1. Y4Co2NiGa in Pmm2: AM05 (remark: doubtful: it includes the strain energy of another functional's geometry) enthalpy of mixing ΔH_mix from the Pmm2 end members Y4Co3Ga and Y4Ni3Ga 0.457 meV/atom